Compound	Space group	Case	Functional	Remark	Result
Bi2InTe4	R-3m	-	rev-vdW-DF2	-	net spin moment 0.00 μ_B/atom
Ti₃NbN₄	Pm3̄m	-	r²SCAN	-	V/N 9.8 Å^3/atom
Zr₅Al₃N	P6₃/mcm	hydrogen interstitial (Hᵢ)	r²SCAN	with a doubt in its output	binding energy for single-H insertion 0.56 eV
SbAsSe₃	Pnma	-	r²SCAN	-	K0 22 GPa
Ti3SnO8	P-421m	(100) surface	r²SCAN	-	E_surf 1.03 J m-2
SrCaGe	Pnma	-	r2SCAN+rVV10	-	crystal density 3.68 g/cc; energy relative to competing phases -32 meV per atom; cohesion energy 3.48 eV per atom
AgMg₂GaTe₄	I4̄2m	neutral vacant tellurium site (Va_Te)	r2SCAN+rVV10	-	change in total cell magnetization due to one vacancy 0.00 μ_B
ZrFeCo	Imma	-	r²SCAN	-	elongation of the crystal's equilibrium form 1.02; flatness of the crystal's equilibrium form 1; proportion of the equilibrium particle surface occupied by the dominant facet type 29 %; average surface energy γ_avg of the Wulff particle 2.324 J m-2; formation energy of a 5 nm nanoparticle 0.048 eV per atom; sphericity of the Wulff shape 0.98